Computed values

r2SCAN with HSE06 band edges predicts that F on O's site in LaSbO4 (space group P21/c) (site 4e at 0.09 0.12 0.33) has an ε(+1/−1) − E_v of 3.58 eV and an E_c − ε(+1/−1) of 1.38 eV.
DD-RSH-CAM gives the point defect S(B) in Sr3B2S6 (space group C2/c) an ε(+1/−1) − E_v of 1.84 eV, an E_c − ε(+1/−1) of 2.39 eV, an ε(−1/−3) − E_v of 3.29 eV and an E_c − ε(−1/−3) of 0.94 eV.
DFT-HSE06 predicts that the point defect V(Te) in Cd4MgTe5 (space group R3m) (site 3a at 0 0 0.55) has an ε(+2/0) − E_v of 1.04 eV, an E_c − ε(+2/0) of 0.74 eV, an ε(0/−2) − E_v of 1.73 eV and an E_c − ε(0/−2) of 0.05 eV.
r2SCAN+rVV10 with HSE06 band edges gives the point defect V(Cu) in GaCuLa2Se5 (space group Cmc21) an ε(0/−1) − E_v of 0.03 eV and an E_c − ε(0/−1) of 1.37 eV.